{"compound": "Al3 Nb1 Rh2", "space_group": "P4/mmm", "method": "MS-PBEl", "remark": "doubtful: it includes the strain energy of another functional's geometry", "E_f [eV per atom]": -0.89}
{"compound": "Co1 Pt2", "space_group": "Cmcm", "method": "optPBE-vdW", "remark": "doubtful: it includes the strain energy of another functional's geometry", "E_f [eV per atom]": -0.04}
{"compound": "Hf2 S10 Ta1 Zr2", "space_group": "P-3m1", "system": "neutral missing sulfur atom (v_S) (site 5 of 5), vs. pure elements, 45 atoms/cell", "method": "MACE-MPA-0 (machine-learned potential)", "remark": "doubtful: it includes the strain energy of another functional's geometry", "defect formation enthalpy ΔH_f [eV]": 3.02}
{"compound": "Mn2 Pt9 W1", "space_group": "P4/mmm", "system": "neutral missing platinum atom (v_Pt) (site 1 of 4), vs. pure elements, 24 atoms/cell", "method": "PET-OMat-S (machine-learned potential)", "defect formation enthalpy ΔH_f [eV]": 1.70}
{"compound": "Au1 Na3 O2", "space_group": "P4_2/mnm", "method": "SOGGA", "calculated band gap [eV]": 1.88}
{"compound": "SrAl2Te4", "space_group": "Cccm", "system": "neutral Al vacancy, 28-atom cell", "method": "DFT (PBEsol)", "calculated HOMO-LUMO gap [eV]": 0.000}
{"compound": "Ba1 Cr1 O6 Se1", "space_group": "C2", "system": "neutral missing oxygen atom (v_O) (site 3 of 3), vs. pure elements, 27 atoms/cell", "method": "r2SCAN meta-GGA", "defect formation enthalpy ΔH_f [eV]": 1.76}
{"compound": "Sb1 Ta1 Ti2", "space_group": "P4/mmm", "method": "SevenNet-0 (machine-learned potential)", "lowest q = 0 optical phonon frequency ν_opt (minus sign if imaginary) [1/cm]": 93.44}
{"compound": "Cd4 Fe1 O1 Se4", "space_group": "I-4", "method": "r2SCAN meta-GGA", "remark": "doubtful", "DOS near E_F (about ±0.4 eV) [states/eV per atom]": 0.132}
{"compound": "Cd1 Mg1 Se2", "space_group": "I-42d", "method": "MACE-MPA-0 (machine-learned potential)", "Hill-averaged shear modulus G_H [GPa]": 15.34, "Hill-averaged Young's modulus [GPa]": 41.03, "C11 [GPa]": 53.57, "C12 [GPa]": 36.00, "C13 [GPa]": 36.49, "C33 [GPa]": 54.10}
{"compound": "Cd1 F6 Mg1 Rb2", "space_group": "P4/mmm", "system": "substitutional chlorine impurity at the fluorine site (Cl_F) (next to 2 Cd), 1/18 substitution", "method": "r2SCANh", "calculated maximum gap around the Fermi energy [eV]": 6.146, "calculated HOMO-LUMO gap [eV]": 6.146}
{"compound": "Al1 Hf5 Pb2(101) slab", "space_group": "I4/mcm", "system": "12.3 Å slab", "method": "r2SCAN meta-GGA", "specific surface energy [J m-2]": 1.64}
{"compound": "Al3 Mo1 Nb1 Ti3", "space_group": "P4mm", "system": "substitutional gallium impurity at the aluminum site (Ga_Al) (next to 4 Al, 4 Nb and 4 Ti), 1/12 substitution", "method": "vdW-DF-cx", "remark": "doubtful: it includes the strain energy of another functional's geometry", "energy of substitution [eV]": -0.15}
{"compound": "Mg4PdAu2", "space_group": "R-3m", "method": "PET-OMAD-S (machine-learned potential)", "E_f [eV per atom]": -0.59}
{"compound": "Bi2Te3-type In2Te3", "space_group": "R-3m", "system": "Cu substituting for In, 1 in 14", "method": "HSE06+D3(BJ)", "DOS near E_F (about ±0.4 eV) [states/eV per atom]": 0.302}
{"compound": "chalcopyrite cadmium tin arsenide", "system": "substitutional gallium impurity at the cadmium site (Ga_Cd), 1/8 substitution", "method": "SG4", "remark": "doubtful", "energy of substitution [eV]": -0.07}
{"compound": "As1 Sc1 Sr1", "space_group": "P4/nmm", "system": "neutral scandium-on-arsenic antisite (Sc_As), supercell of 48 atoms", "method": "r2SCAN meta-GGA", "mean outward displacement of first-shell atoms from the defect site [Å]": -0.042, "maximum atomic displacement in the host lattice [Å]": 0.345}
{"compound": "Al3 Mg1 Rh4", "space_group": "P4/mmm", "system": "neutral rhodium-on-aluminum antisite (Rh_Al) (site 2 of 3), supercell of 32 atoms", "method": "HSE06 hybrid DFT", "DOS near E_F (about ±0.4 eV) [states/eV per atom]": 0.230}
{"compound": "Co8 Nb1 Ta3", "space_group": "P-4m2", "system": "neutral missing tantalum atom (v_Ta) (next to 12 Co and 4 Ta), supercell of 24 atoms", "method": "PBEsol+DMFT", "maximum long-time d-shell magnetic moment in the paramagnetic phase [μ_B]": 0.343, "max. instantaneous d moment [μ_B]": 1.760}
{"compound": "Fr4 Hf1 Te4", "space_group": "I-42m", "method": "DFT (PBEsol)", "static ε_r": 7.8}
{"compound": "Cd2 S3 Se1 Zn2", "space_group": "R3m", "system": "neutral sulfur-on-selenium antisite (S_Se), supercell of 32 atoms", "method": "r2SCAN meta-GGA", "mean outward displacement of first-shell atoms from the defect site [Å]": -0.078, "maximum atomic displacement in the host lattice [Å]": 0.080}
{"compound": "Al1 As1 Ga2 S1 Te2", "space_group": "Cm", "method": "DFT (PBEsol)", "average volume per atom [A^3/atom]": 26.5}
{"compound": "Cu1 La2 Ni1 O6(11-20) slab", "space_group": "R-3", "system": "8.2 Å slab", "method": "HSE06 hybrid DFT", "DOS near E_F (about ±0.2 eV) [states/eV per atom]": 0.137}
{"compound": "F4 Hg1 Na2(010) slab", "space_group": "C2/m", "system": "8.5 Å slab", "method": "DFT (PBEsol)", "valence band maximum below the vacuum level [eV]": 6.11}